transition-state theory on HSE06-D3(BJ)//r2SCAN+rVV10 gives the reaction O-H* + ZnEt2 → O-ZnEt* + C2H6 (ZnEt2 = diethylzinc) at a full inhibitor layer of aniline (bound by aniline + OH* → C6H6N* + H2O; 4.2 per nm²) on amorphous HfO2 with 6.7 OH/nm² (in-plane cell area 1.19 nm², pressure of the gas 10 Pa) (remark: not checked against measurements; one patch of a glass that a learned potential made; with estimated vibrations) a base-10 logarithm of the per-site net rate in s⁻¹ at 150 °C, assuming no competing reactions of -11.6, a base-10 logarithm of the per-site net rate in s⁻¹ at 250 °C, assuming no competing reactions of -9.7 and a base-10 logarithm of the per-site net rate in s⁻¹ at 350 °C, assuming no competing reactions of -8.4. transition-state theory on ωB97M-V//r2SCAN+rVV10 gives the reaction [C2H5O]* + MoO2Cl2 → Cl* + [C2H5O]MoO2Cl at a full inhibitor layer of ethanol (bound by EtOH + OH* → C2H5O* + H2O; 3.4 per nm²), less one molecule per cell, on a-MoO3 with 4.1 OH/nm² (Mo native oxide model) (in-plane cell area 1.46 nm², pressure of the gas 10 Pa) (remark: not checked against measurements; from a constrained structure, not a true saddle; in the adsorbed product the ligand only bridges to the surface; one patch of a glass that a learned potential made; the constraint may raise the top; the products lie above the transition state; with estimated vibrations) a log10 of the rate constant of the reverse reaction in s⁻¹ at 400 °C of 11.0. transition-state theory on optB88-vdW//r2SCAN+rVV10 gives the reaction Si-H* + MoCl5 → Si-Cl* + MoHCl4 on β-Si3N4(0001) slab with coverages of 6.0 nm⁻² for Si-H and 6.0 nm⁻² for NH (in-plane cell area 1.50 nm², pressure of the gas 10 Pa) (remark: r2SCAN+rVV10 missed its lab check on sticking probabilities; includes a rearrangement of the surface; the adsorbed molecule has a nearly broken bond; with estimated vibrations) a base-10 logarithm of the per-site net rate in s⁻¹ at 150 °C, assuming no competing reactions of -5.7, a base-10 logarithm of the per-site net rate in s⁻¹ at 250 °C, assuming no competing reactions of -4.9, a base-10 logarithm of the per-site net rate in s⁻¹ at 350 °C, assuming no competing reactions of -4.4 and a base-10 logarithm of the per-site net rate in s⁻¹ at 450 °C, assuming no competing reactions of -4.0. optB88-vdW//r2SCAN+rVV10 predicts that the reaction EtI → I* + C2H5* (EtI = iodoethane) on bare TiN(100) (1.16 nm² cell) (remark: not checked against measurements) has an energy change of reaction from isolated reactants to adsorbed products of -1.95 eV. rev-vdW-DF2//r2SCAN+rVV10 predicts that the reaction [C6H17N2Si]* + Ru(acac)2(CO)2 → [C6H17N2Si]Ru(acac)2(CO)* + CO (Ru(acac)2(CO)2 = bis(acetylacetonato)dicarbonylruthenium) at a full inhibitor layer of bis(dimethylamino)dimethylsilane (bound by SiMe2(NMe2)2 → SiC6H17N2* + ½ H2; 1.9 per nm²) on clean Ru(0001) surface (in-plane cell area 1.57 nm²) (remark: not checked against measurements) has an energy change of reaction from isolated reactants to adsorbed products of 0.56 eV and an overall energy change of reaction from isolated reactants to isolated products of 0.81 eV. r2SCAN+rVV10 gives tetrakis(dimethylamido)hafnium adsorbed on a full inhibitor layer of 3-hexyne (bound by hexyne → C6H9* + ½ H2; 3.2 per nm²) on uncovered cubic TaN(100) in a distorted form (in-plane cell area 1.54 nm²) (remark: its electronic state is in doubt; the ideal slab's distortion is peculiar to this cell) a d_min(H_molecule–H_inhibitor) of 2.20 Å, a height of the precursor Hf atom above the topmost heavy atom of the undisturbed layer of 2.7 Å and a Bader net charge of the adsorbate of 0.01 e. transition-state theory on r2SCAN+rVV10 predicts that the reaction C3H7O* + H2O → iPrOH + OH* at a full inhibitor layer of isopropanol (bound by iPrOH → C3H7O* + ½ H2; 4.0 per nm²) on bare W(110) (1.48 nm² cell, gas at 10 Pa) (remark: this method missed its lab check on layers' densities and losses; the top comes before the co-reactant splits) has a log10 of the rate constant of the reverse reaction in s⁻¹ at 250 °C of 11.3 and a log10 of the reactive sticking probability at 250 °C of -5.1. transition-state theory on optB88-vdW//r2SCAN+rVV10 predicts that the reaction Ru(PhEt)(Et-chd) → Ru(Et-chd)* + PhEt* (Ru(PhEt)(Et-chd) = (1-ethyl-1,4-cyclohexadiene)(ethylbenzene)ruthenium) at a full inhibitor layer of 3-hexyne (bound by hexyne → C6H9* + ½ H2; 2.7 per nm²), less one molecule per cell, on bare Cu(111) (1.48 nm² cell, gas at 10 Pa) (remark: not checked against measurements; a by-product's leaving isn't counted; from a constrained structure, not a true saddle; the inhibitors move aside, over an unknown barrier; the product can fall back, so it assumes a further step that takes 1 s; with estimated vibrations) has a base-10 logarithm of the per-site net rate in s⁻¹ at 150 °C, assuming no competing reactions of -7.1, a base-10 logarithm of the per-site net rate in s⁻¹ at 250 °C, assuming no competing reactions of -8.1 and a base-10 logarithm of the per-site net rate in s⁻¹ at 350 °C, assuming no competing reactions of -8.7. rev-vdW-DF2//r2SCAN+rVV10 predicts that the reaction Hf(NMe2)4 → Hf(NMe2)3* + NMe2* (Hf(NMe2)4 = tetrakis(dimethylamido)hafnium) at a full inhibitor layer of aniline (bound by aniline → C6H6N* + H*; 3.6 per nm²), less one molecule per cell, on unpassivated (111)-oriented CoSi2 with a terminal Si-Co-Si trilayer (in-plane cell area 1.10 nm²) (remark: not checked against measurements; from a constrained structure, not a true saddle) has a saddle-point energy relative to the isolated reactants of 1.96 eV, a reaction barrier from the adsorbed state of 2.77 eV and a transition-state energy difference between the inhibited and uninhibited surfaces (inhibited − uninhibited, each at its best site) of 4.55 eV. transition-state theory on rev-vdW-DF2//r2SCAN+rVV10 predicts that the reaction Ru(PhEt)(Et-chd) → Ru(PhEt)* + Et-chd (with further changes of bonds; Ru(PhEt)(Et-chd) = (1-ethyl-1,4-cyclohexadiene)(ethylbenzene)ruthenium) on α-cristobalite SiO2(101) surface with a single-silanol density of 4.9 nm⁻² (in-plane cell area 1.63 nm², pressure of the gas 10 Pa) (remark: this method missed its lab check on sticking probabilities; a lower path may exist; other bonds change too; the saddle covers only part of the step; the saddle may be that of another motion; with estimated vibrations) has an activation energy of the reaction from the adsorbed state, from the local Arrhenius slope at 250 °C of 1.80 eV, a log k (base 10, k in s⁻¹) for the surface reaction from the adsorbed state at 250 °C of -4.6, a log10 of the rate constant of the reverse reaction in s⁻¹ at 250 °C of 8.7 and a log10 of the reactive sticking probability at 250 °C of -16.5. r2SCAN+rVV10 predicts that a full inhibitor layer of aniline (bound by aniline → C6H6N* + ½ H2) on clean Ta(110) surface (inhibitor coverage 2.4 nm⁻² (molecules), 1.23 nm² cell) has a Φ of 3.00 eV. rev-vdW-DF2//r2SCAN+rVV10 predicts that tricarbonyl(trimethylenemethane)ruthenium adsorbed on a full inhibitor layer of ethanol (bound by EtOH + OH* → C2H5O* + H2O; 5.7 per nm²) on Co native oxide surface model: wurtzite CoO(0001), 5.7 OH/nm², all bridging (in-plane cell area 1.40 nm²) (remark: not checked against measurements; this method nearly closes the oxide's gap) has an adsorption energy for molecular (undissociated) adsorption, negative if favourable of -0.31 eV. optB88-vdW//r2SCAN+rVV10 gives the reaction MoO2Cl2 → MoO2Cl* + Cl* at a full inhibitor layer of aniline (bound by aniline → C6H6N* + ½ H2; 3.9 per nm²), less one molecule per cell, on Mo(110) with a (2×1) overlayer of 0.5 ML O in threefold hollow sites (in-plane cell area 1.82 nm²) (remark: not checked against measurements; a higher saddle may lie on the way; the inhibitors move aside, over an unknown barrier) a saddle-point energy relative to the isolated reactants of -0.31 eV, a reaction barrier from the adsorbed state of 1.53 eV and a transition-state energy difference between the inhibited and uninhibited surfaces (inhibited − uninhibited, each at its best site) of 1.43 eV. rev-vdW-DF2//r2SCAN+rVV10 predicts that the reaction MoO2Cl2 → MoO2Cl* + Cl* on hydroxylated hexagonal La2O3(0001), with 10.0 OH per nm² (1.20 nm² cell) (remark: r2SCAN+rVV10 missed its lab check on barriers; a higher saddle may lie on the way; an unconfirmed saddle; includes a surface proton's move; other bonds change too; the slab has a lower form; the surface has many forms, and lower ones may exist) has a reaction barrier from the adsorbed state of 0.10 eV. HSE06-D3(BJ)//r2SCAN+rVV10 gives the reaction Ge-H* + Ru(EtCp)2 → Ge-Ru(EtCp)* + EtCpH (Ru(EtCp)2 = bis(ethylcyclopentadienyl)ruthenium) at a full inhibitor layer of (dimethylamino)trimethylsilane (bound by SiMe3(NMe2) + H* → SiC3H9* + C2H7N; 3.3 per nm²) on Si0.5Ge0.5(100) terminated with OH on the Si atom and H on the Ge atom of every dimer, on alternate sides of the row (in-plane cell area 1.22 nm²) (remark: not checked against measurements; a structure isn't fully relaxed; from a constrained structure, not a true saddle; one random arrangement of the alloy) a saddle-point energy relative to the isolated reactants of 6.04 eV, a reaction barrier from the adsorbed state of 6.62 eV and a transition-state energy difference between the inhibited and uninhibited surfaces (inhibited − uninhibited, each at its best site) of 4.92 eV. rev-vdW-DF2//r2SCAN+rVV10 predicts that the reaction CoCp(CO)2 → Co(CO)2* + C5H5* (CoCp(CO)2 = dicarbonyl(cyclopentadienyl)cobalt) at a full inhibitor layer of acetylacetone (enol) (bound by Hacac → C5H7O2* + ½ H2; 2.7 per nm²) on clean Co(0001) surface (in-plane cell area 1.47 nm²) (remark: not checked against measurements; the inhibitors move aside, over an unknown barrier) has an energy change of reaction from isolated reactants to adsorbed products of 0.74 eV. optB88-vdW//r2SCAN+rVV10 gives the reaction N-H* + Hf(MeCp)2Me(OMe) → N-Hf(MeCp)2Me* + MeOH (Hf(MeCp)2Me(OMe) = methoxo(methyl)bis(methylcyclopentadienyl)hafnium) on a-Si2N2O with NH2, OH and NH surface densities of 1.7, 3.4 and 3.4 nm⁻² (in-plane cell area 1.18 nm²) (remark: r2SCAN+rVV10 missed its lab check on barriers; its edge-sharing tetrahedra may be unusually reactive; one patch of a glass that a learned potential made; the slab has a lower form) a reaction barrier from the adsorbed state of 1.38 eV and a saddle-point energy relative to the isolated reactants of -0.01 eV. transition-state theory on rev-vdW-DF2//r2SCAN+rVV10 gives (cyclopentadienyl)indium adsorbed on a full inhibitor layer of (dimethylamino)trimethylsilane (bound by SiMe3(NMe2) + H* → SiC3H9* + C2H7N; 2.7 per nm²), less one molecule per cell, on amorphous Al2O3 with 7.2 OH per nm² (1.11 nm² cell, gas at 10 Pa) (remark: not checked against measurements; one patch of a glass that a learned potential made; the slab has a lower form; with estimated vibrations) a log10 of the equilibrium fractional coverage of the molecular (non-dissociated) precursor state at 250 °C, ignoring its reactions of -5.6. transition-state theory on r2SCAN+rVV10 predicts that the reaction Ru(tmm)(CO)3 → C7H5O3Ru* + H* (by C-H scission; Ru(tmm)(CO)3 = tricarbonyl(trimethylenemethane)ruthenium) at a full inhibitor layer of pyridine (bound by pyridine → C5H4N* + ½ H2; 4.2 per nm²) on clean Pt(111) surface (in-plane cell area 1.67 nm², pressure of the gas 10 Pa) (remark: not checked against measurements; the inhibitors move aside, over an unknown barrier; with estimated vibrations) has an activation energy of the reaction from the adsorbed state, from the local Arrhenius slope at 250 °C of 1.61 eV, a log₁₀ of the Arrhenius prefactor for the surface reaction starting from the adsorbed state, in s⁻¹, at 250 °C of 11.8, a log k (base 10, k in s⁻¹) for the surface reaction from the adsorbed state at 250 °C of -3.7, a log10 of the rate constant of the reverse reaction in s⁻¹ at 250 °C of 6.6 and a log10 of the reactive sticking probability at 250 °C of -17.5. transition-state theory on rev-vdW-DF2//r2SCAN+rVV10 gives the reaction O-H* + Ru(EtCp)2 → O-Ru(EtCp)* + EtCpH (Ru(EtCp)2 = bis(ethylcyclopentadienyl)ruthenium) at a full inhibitor layer of bis(dimethylamino)dimethylsilane (bound by SiMe2(NMe2)2 + H* → SiC4H12N* + C2H7N; 1.9 per nm²) on non-crystalline RuO2 skin on Ru(0001) carrying 3.8 OH groups per nm² (native oxide of ruthenium, modelled) (in-plane cell area 1.57 nm², pressure of the gas 10 Pa) (remark: not checked against measurements; a spectator ligand has slipped on or left its metal; its electronic state is in doubt; one patch of a glass that a learned potential made; with estimated vibrations) an activation energy of the reaction from the adsorbed state, from the local Arrhenius slope at 250 °C of 2.60 eV, a log k (base 10, k in s⁻¹) for the surface reaction from the adsorbed state at 250 °C of -12.5 and a log10 of the reactive sticking probability at 250 °C of -26.6. rev-vdW-DF2//r2SCAN+rVV10 gives H2 adsorbed on Cu2O(100) with 5.6 bridging OH per nm² (a model of copper's native oxide), carrying the product of CoCp(CO)2 → C7H4CoO2* + H* (by C-H scission) (in-plane cell area 1.43 nm²) (remark: not checked against measurements; the precursor's own reaction is doubtful) an adsorption energy for molecular (undissociated) adsorption, negative if favourable of -0.10 eV.